HSE06 on r2SCAN+rVV10 geometries run on tetragonal (P42/nmc) ZrO2 with Gd on 6.25% of the cation sites and compensating vacancies on 1.56% of the O sites, clamped to the polar phase's (111) plane at +1% biaxial strain, in its own lowest orientation, one quasi-random Zr30Gd2O63 cell (remark: not checked against measurements; 4f levels left out) finished: calculated band gap (counting any defect levels) = 5.64 eV
HSE06 run on P42/nmc HfO2 containing 3.12 cation% La, 3.12 cation% Sc and compensating vacancies on 1.56% of O sites, cell and ions relaxed to zero stress, single Hf30LaScO63 SQS cell (remark: not checked against measurements; the tetragonal cell is distorted, and is tetragonal only on average) finished: calculated band gap (counting any defect levels) = 5.89 eV
DD-PBE0 on r2SCAN+rVV10 geometries run on perovskite SrHfO3 with 1 Al for Hf and 1 F for O in 8 formula units, lowest arrangement found, stress-free, space group P1 (remark: not checked against measurements) finished: calculated band gap = 6.25 eV
HSE06 on r2SCAN+rVV10 geometries run on layered Ruddlesden-Popper perovskite Sr3Zr2O7, (001) film at 0% biaxial strain, space group Cmc21 (remark: not checked against measurements) finished: calculated band gap = 5.40 eV
HSE06 on r2SCAN+rVV10 geometries run on monoclinic (P21/c) ZrO2 with Y on 12.5% of the cation sites and compensating vacancies on 3.12% of the O sites, with the dopants filling adjacent cation planes in turn, normal to the polar phase's c axis, stress-free, Zr28Y4O62 cell (remark: not checked against measurements) finished: calculated band gap (counting any defect levels) = 5.09 eV
HSE06 on r2SCAN+rVV10 geometries run on HfO2:Nd (6.25 cat%) in the monoclinic P21/c phase with compensating V_O on 1.56% of sites, ε_xx = ε_yy = -2% referred to the polar phase's (001) plane, this phase's own lowest-energy orientation, one SQS realization, Hf30Nd2O63 (remark: not checked against measurements; 4f levels left out) finished: calculated band gap (counting any defect levels) = 5.11 eV
HSE06 run on wz-GaN with a cation-site Sc concentration of 66.7%, cell and ions relaxed to zero stress, single Sc32Ga16N48 SQS cell (remark: this method missed its lab check) finished: calculated band gap (counting any defect levels) = 2.54 eV
HSE06 on r2SCAN+rVV10 geometries run on polar orthorhombic ZrO2 (space group 29) with a cation-site Ti fraction of 6.25%, biaxially strained (+3%) (001) film, single Zr30Ti2O64 SQS, coherent polarization reversal, O-crossing path through Pbcm (cation planes traversed) finished: calculated band gap (at the transition state) = 4.23 eV
HSE06 run on wz-Al0.83Sc0.17N with a cation-site Ga concentration of 8.33%, cell and ions relaxed to zero stress, single Al36Sc8Ga4N48 SQS cell (remark: this method missed its lab check) finished: calculated band gap (counting any defect levels) = 5.09 eV
r2SCAN+rVV10 run on the 180° domain wall on (010) in polar orthorhombic (Pca21) HfO2, with the tetragonal pattern reversed and the polar layers shifted by half a cell, strained across the polar axis by 0% along a and -1.5% along b (remark: not checked against measurements) finished: calculated band gap (of a single domain, on the supercell's k-mesh) = 5.00 eV, calculated band gap (with the walls, on the supercell's k-mesh) = 4.34 eV, valence band edge relative to a single domain's = 0.39 eV, conduction band edge relative to a single domain's = -0.26 eV
r2SCAN+rVV10 run on Ruddlesden-Popper phase Sr3Ti2O7 with 2 Pb substituted for Sr in a cell of 2 formula units, lowest-energy configuration found, relaxed to zero stress, space group P-1 (remark: not checked against measurements) finished: calculated band gap = 2.04 eV
HSE06 on r2SCAN+rVV10 geometries run on anatase TiO2 with 4 Al for Ti and 4 Ta for Ti in 8 formula units, lowest arrangement found, stress-free, space group P2/c (remark: not checked against measurements) finished: calculated band gap = 5.57 eV
r2SCAN+rVV10 run on wz-GaN with a cation-site Sc concentration of 50%, (0001) layer biaxially strained by -3%, one Ga24Sc24N48 quasirandom cell, no configurational averaging (remark: the same calculation in HSE06 missed its lab check) finished: calculated band gap (counting any defect levels) = 3.40 eV
r2SCAN+rVV10 run on rock salt GaN with Mg on 8.33% of the cation sites and Hf on 8.33% of the cation sites, stress-free, one quasi-random Ga40Mg4Hf4N48 cell (remark: the same calculation in HSE06 missed its lab check) finished: calculated band gap (counting any defect levels) = 1.70 eV
HSE06 run on wurtzite GaN co-doped with Li (4.17% of cation sites) and Zr (8.33% of cation sites), cell and ions relaxed to zero stress, single Ga42Zr4Li2N48 SQS cell (remark: this method missed its lab check) finished: calculated band gap (counting any defect levels) = 2.80 eV
HSE06 on r2SCAN+rVV10 geometries run on layered h-Al0.67Sc0.33N (constrained flat) doped with 4.17 cat.% Mg and with O on 4.17% of the anion sites, cell and ions relaxed to zero stress, single Al30Sc16Mg2N46O2 SQS cell (remark: this method missed its lab check) finished: calculated band gap (counting any defect levels) = 2.85 eV
HSE06 on r2SCAN+rVV10 geometries run on ZB GaN containing 8.33% antimony (cation basis), cell and ions relaxed to zero stress, single Ga44Sb4N48 SQS cell (remark: this method missed its lab check) finished: calculated band gap (counting any defect levels) = 0.89 eV
r2SCAN+rVV10 run on B-doped layered hexagonal Al0.67Sc0.33N (12.5% of cation sites, layers held flat), cell and ions relaxed to zero stress, single Al26Sc16B6N48 SQS cell (remark: the same calculation in HSE06 missed its lab check) finished: calculated band gap (counting any defect levels) = 1.97 eV
HSE06 on r2SCAN+rVV10 geometries run on parallel bilayer of GaSe-type AlS on H-MoTe2 in AbA CaaC stacking, site letters run upward, cations lowercase and anions uppercase, layers constrained to equal in-plane lattice constants (remark: not checked against measurements) finished: calculated band gap = 1.23 eV
HSE06 run on tetragonal (P42/nmc) ZrO2 with Ta on 12.5% of the cation sites and compensating vacancies on 3.12% of the cation sites, stress-free, one quasi-random Zr27Ta4O64 cell (remark: not checked against measurements; the tetragonal cell is distorted, and is tetragonal only on average) finished: calculated band gap (counting any defect levels) = 5.20 eV
r2SCAN+rVV10 run on In-doped layered hexagonal AlN (4.17% of cation sites, layers held flat), cell and ions relaxed to zero stress, single Al46In2N48 SQS cell (remark: the same calculation in HSE06 missed its lab check) finished: calculated band gap (counting any defect levels) = 3.64 eV
PBEsol run on zinc blende AlN with Ca on 8.33% of the cation sites and O on 8.33% of the anion sites, stress-free, one quasi-random Al44Ca4N44O4 cell (remark: the same calculation in HSE06 missed its lab check) finished: calculated band gap (counting any defect levels) = 2.69 eV
HSE06 on r2SCAN+rVV10 geometries run on cation-deficient wurtzite Al0.83Sc0.17N with 4.17% of cation sites vacant to compensate O on 12.5% of anion sites, cell and ions relaxed to zero stress, single Al38Sc8N42O6 SQS cell (remark: this method missed its lab check) finished: calculated band gap (counting any defect levels) = 4.43 eV
LDA run on vacancy-compensated antipolar Pbca-Hf0.5Zr0.5O2 (3.12 cation% Y, 3.12 cation% Sc, 1.56% of O sites vacant), cell and ions relaxed to zero stress, single Hf15Zr15YScO63 SQS cell (remark: not checked against measurements) finished: calculated band gap (counting any defect levels) = 3.56 eV